LDA run on intermetallic Pt3Cd (space group P4/mmm) finished: E_form = -0.1 eV/atom
HSE06 run on strontium titanium platinum oxide Sr2TiPtO6 (space group I4/m) finished: a-axis length = 5.512 angstrom, c lattice constant = 7.871 angstrom, D_calc = 7.142 g/cc, average nearest-neighbor distance = 2.077 angstrom, average distance from Sr to its 12 nearest neighbors = 2.769 angstrom
r2SCAN run on YbRu2P2 (space group I4/mmm) finished: E_form = -1.1 eV/atom
r2SCAN run on MgHg2Zn5Se8 (space group P3m1) (remark: without LO-TO splitting) finished: top zone-centre optical mode = 325 cm⁻¹